Simulation summary

* Cu2SiSeS2 (Imm2, #44): r²SCAN Cu 3d electron count per atom (filled states) 9.8, mean energy of the filled copper 3d states measured from the valence band edge -2.20 eV, Si 3p electron count per atom (filled states) 2.2, Se 4p electron count per atom (filled states) 4.5, mean energy of the filled selenium 4p states measured from the valence band edge -4.68 eV, S 3p electron count per atom (filled states) 4.8